DFT results

- MoO9W2 (Cmmm, orthorhombic), -0.75% biaxial strain in the (001) plane: DFT (PBEsol) (remark: doubtful: the gap is so narrow that the bands may be inverted) directional harmonic mean hole mass ⟨1/m_h*⟩⁻¹ 1.875 m₀
- B-niobia (C2/c, monoclinic): mBJ directional harmonic mean hole mass ⟨1/m_h*⟩⁻¹ 4.913 m₀
- Bi4SnTe7 (P-3m1, trigonal): vdW-DF-C09 directional harmonic mean hole mass ⟨1/m_h*⟩⁻¹ 0.074 m₀
- hafnium zirconate (P-4m2, tetragonal): r2SCAN meta-GGA (remark: doubtful) directional harmonic mean hole mass ⟨1/m_h*⟩⁻¹ 1.560 m₀
- MoS4W (P-6m2, hexagonal), +1.6% biaxial strain in the (0001) plane: optB88-vdW directional harmonic mean hole mass ⟨1/m_h*⟩⁻¹ 0.668 m₀
- O6SSn3 (Cmcm, orthorhombic): rev-vdW-DF2 (remark: doubtful) directional harmonic mean hole mass ⟨1/m_h*⟩⁻¹ 5.551 m₀
- F4LaRb (R-3m, rhombohedral), +1.6% biaxial strain in the (0001) plane: optB88-vdW (remark: doubtful) directional harmonic mean hole mass ⟨1/m_h*⟩⁻¹ 5.601 m₀
- Cs2N2SZn3 (P6/mmm, hexagonal): AM05 directional harmonic mean hole mass ⟨1/m_h*⟩⁻¹ 0.693 m₀
- PbZrCO (P3m1): rev-vdW-DF2 (remark: doubtful: the gap is so narrow that the bands may be inverted) directional harmonic mean hole mass ⟨1/m_h*⟩⁻¹ 2.035 m₀
- Ca3I8Sn (P3m1, trigonal): r2SCAN meta-GGA directional harmonic mean hole mass ⟨1/m_h*⟩⁻¹ 2.321 m₀
- In2GaP3 (P3m1), -0.75% uniaxial strain along [0001]: DFT (PBEsol) directional harmonic mean hole mass ⟨1/m_h*⟩⁻¹ 0.148 m₀, E_strained − E_unstrained 0.506 meV atom⁻¹, axial stress under uniaxial loading (tensile positive) -0.915 GPa
- thorium titanate (C2/m, monoclinic), +3% uniaxial strain along [001]: DFT (PBEsol) directional harmonic mean hole mass ⟨1/m_h*⟩⁻¹ 1.363 m₀, E_strained − E_unstrained 7.737 meV atom⁻¹, axial stress under uniaxial loading (tensile positive) 6.331 GPa
- sinoite (disilicon dinitride oxide), +3% biaxial strain in the (100) plane: WC directional harmonic mean hole mass ⟨1/m_h*⟩⁻¹ 2.012 m₀
- CuO6Pb2Te (I4/m, tetragonal), -1% biaxial strain in the (001) plane: r2SCAN meta-GGA (remark: doubtful) directional harmonic mean hole mass ⟨1/m_h*⟩⁻¹ 1.097 m₀
- Sc3Y2Al3N8 (Cm): SCAN directional harmonic mean hole mass ⟨1/m_h*⟩⁻¹ 1.030 m₀
- Mo3S8W (Imm2, orthorhombic), -0.75% uniaxial strain along [001]: PBE+D3(BJ) directional harmonic mean hole mass ⟨1/m_h*⟩⁻¹ 0.710 m₀, E_strained − E_unstrained 0.763 meV atom⁻¹, axial stress under uniaxial loading (tensile positive) -1.709 GPa
- bismuth scandium oxide (Pnma, orthorhombic), +1.5% uniaxial strain along [100]: DFT (PBEsol) (remark: doubtful) directional harmonic mean hole mass ⟨1/m_h*⟩⁻¹ 1.023 m₀
- AlAs2Ga2Sb (Cm, monoclinic): r2SCAN meta-GGA directional harmonic mean hole mass ⟨1/m_h*⟩⁻¹ 0.148 m₀
- OP2Si2 (Cmc2_1, orthorhombic), +1% biaxial strain in the (001) plane: PBE+D4 directional harmonic mean hole mass ⟨1/m_h*⟩⁻¹ 0.676 m₀, E_strained − E_unstrained 1.288 meV atom⁻¹, average in-plane stress (tensile positive) 1.307 GPa
- AlGaIn2N4 (P3m1, trigonal), -0.5% biaxial strain in the (0001) plane: DFT-LDA directional harmonic mean hole mass ⟨1/m_h*⟩⁻¹ 0.290 m₀
- Cd2ZnTe3 (Cmc21), +2% biaxial strain in the (010) plane: DFT (PBEsol) directional harmonic mean hole mass ⟨1/m_h*⟩⁻¹ 0.168 m₀, E_strained − E_unstrained 5.151 meV atom⁻¹, average in-plane stress (tensile positive) 1.369 GPa
- Cs2F6Pd (Fm-3m, cubic), -2% uniaxial strain along [111]: r2SCAN meta-GGA (remark: doubtful) directional harmonic mean hole mass ⟨1/m_h*⟩⁻¹ 5.180 m₀
- rocksalt silver(I) bromide, -0.5% biaxial strain in the (111) plane: WC (remark: doubtful) directional harmonic mean hole mass ⟨1/m_h*⟩⁻¹ 0.490 m₀ [observed: unstrained AgBr (Fm-3m): hole mass = 0.79 m_e (single crystal, polaron mass; one of two values from band anisotropy, cyclotron resonance)]
- cubic perovskite calcium tin oxide (Pm-3m, cubic): MS2 (remark: doubtful) directional harmonic mean hole mass ⟨1/m_h*⟩⁻¹ 1.036 m₀
- WMoS2Se2 (Pm), +3% biaxial strain in the (001) plane, other dimensions held: GFN1-xTB (tight binding) (remark: doubtful: it relaxed to a cell whose proportions differ from the given one's by over 8%) directional harmonic mean hole mass ⟨1/m_h*⟩⁻¹ 0.859 m₀, E_strained − E_unstrained 19.10 meV atom⁻¹, average in-plane stress (tensile positive) 5.333 GPa
- N5Sb3 (Cmcm, orthorhombic): DFT (PBEsol) (remark: doubtful) directional harmonic mean hole mass ⟨1/m_h*⟩⁻¹ 1.112 m₀
- AlGa3InN5 (Cm, monoclinic): DFT (PBEsol) directional harmonic mean hole mass ⟨1/m_h*⟩⁻¹ 0.582 m₀
- BaBr6Cs4 (R-3c, rhombohedral), +3.6% uniaxial strain along [11-20]: DFT (PBE) (remark: doubtful) directional harmonic mean hole mass ⟨1/m_h*⟩⁻¹ 2.163 m₀
- h-boron nitride (P6_3/mmc, hexagonal): rev-vdW-DF2 (remark: doubtful) directional harmonic mean hole mass ⟨1/m_h*⟩⁻¹ 0.948 m₀
- Mo2S3Se5W2 (P3m1, trigonal): DFT-LDA directional harmonic mean hole mass ⟨1/m_h*⟩⁻¹ 0.878 m₀
- TiO2 (P3221), +1.6% uniaxial strain along [1-100]: PBEsol+U (remark: doubtful) directional harmonic mean hole mass ⟨1/m_h*⟩⁻¹ 1.745 m₀ [observed: unstrained TiO2 (anatase, I41/amd): hole mass = 0.8 m_e (298 K)]
- CdGe2O4Zn (Cm, monoclinic): r2SCAN meta-GGA directional harmonic mean hole mass ⟨1/m_h*⟩⁻¹ 0.961 m₀